First-principles data

DFT-r2SCAN predicts that GaIr2Zr (I4/mmm, #139) has a DOS within ~0.2 eV of EF of 0.233 states/eV per atom and a mean Fermi velocity ⟨vF⟩ of 8.618 10⁵ m/s.